* unsupported (011) nanosheet comprising 8 cationic layers of orthorhombic Pca21-ZrO₂, polar axis along c, 3 O per surface replaced by 2 F each, per 38 Å² cell: r2SCAN+rVV10 (remark: not checked against measurements; the k-mesh can miss a band edge) depth of the bulk conduction band minimum below the vacuum level of the positive polar face 3.79 eV, E_vac − E_CBM(bulk) at the negative polar face 5.52 eV
* unsupported (101) nanosheet comprising 8 cationic layers of orthorhombic Pca21-HfO₂, polar c axis, +3% in-plane biaxial strain, unpassivated: HSE06 on r2SCAN+rVV10 geometries (remark: not checked against measurements; it may have no barrier to the lower form; only metastable; the k-mesh can miss a band edge) depth of the bulk conduction band minimum below the vacuum level of the positive polar face 0.57 eV, E_vac − E_CBM(bulk) at the negative polar face 2.11 eV
* a free-standing (001) film of 6 cation layers cut from polar orthorhombic (Pca21) Hf0.5Zr0.5O2, polar axis c, Hf and Zr in alternate planes, with 1 × (Cl⁻ added on the positive face and H⁺ added on the negative face) per 26 Å² cell: HSE06 on r2SCAN+rVV10 geometries (remark: not checked against measurements; sensitive to the arrangement of H; the k-mesh can miss a band edge) depth of the bulk conduction band minimum below the vacuum level of the positive polar face 2.19 eV, E_vac − E_CBM(bulk) at the negative polar face 1.73 eV
* unsupported 6-cation-layer slab model of the brookite TiO₂ (001) surface, indexing cell: 9.2 × 5.4 × 5.1 Å, adsorbates: none: r2SCAN+rVV10 (remark: not checked against measurements; the k-mesh can miss a band edge) bulk-referenced electron affinity (average of the two surfaces) 4.75 eV